When GeIn2O7Si (Cm) ((001) in-plane biaxial strain of +2.4%) is calculated with PBE, the calculated lowest direct band-gap energy E_dir is 2.307 eV. We ran PBEsol on Cd2HgMgO6Zn2 (Cm) and found that its volume is 14 Å3/atom. We ran rSCAN on Ta2Ti3 (P3m1) and found that its electronic DOS in a window of about ±0.2 eV centered on the Fermi energy is 1.271 states/eV per atom. We ran optB88-vdW on ScAuZr2O6 (I-42m) (remark: doubtful: it includes the strain energy of another functional's geometry) and found that its ΔHf is -3.0 eV atom⁻¹. When NbSnTe4 (P3m1) ((0001) in-plane biaxial strain of +0.75%) is calculated with rVV10, the electronic DOS in a window of about ±0.2 eV centered on the Fermi energy is 0.871 states/eV per atom, the strain energy is 0.737 meV per atom and the mean in-plane stress σ∥ (positive = tensile) is 0.504 GPa. We ran MACE-MPA-0 (machine-learned potential) on SnSi2Ge3 (Imm2) (+2.4% biaxial strain in the (001) plane, other dimensions held) and found that its strain energy is 11.07 meV per atom and its mean in-plane stress σ∥ (positive = tensile) is 2.880 GPa. When In4STe3 (Cmmm) ((001) in-plane biaxial strain of +0.8%) is calculated with PET-MAD-S 1.6 (machine-learned potential), the volume is 32 Å3/atom. We ran BLYP on Be4CdS5 (R3m) and found that its ΔHf is -0.9 eV atom⁻¹. We ran PBE+D3(BJ) on PtS4Sn (P2/m) and found that its hole effective mass mh* harmonically averaged over directions is 0.484 m₀. We ran BLYP on Hg6MgTa (P-6m2) and found that its calculated band gap Eg is 0.0 eV. When ClLi2N (P-6m2) is calculated with PBE, the ΔHf is -1.0 eV atom⁻¹. We ran PBEsol on Cs3F6Mo (Fm-3m) (under 15 GPa) and found that its calculated band gap Eg is 1.6 eV.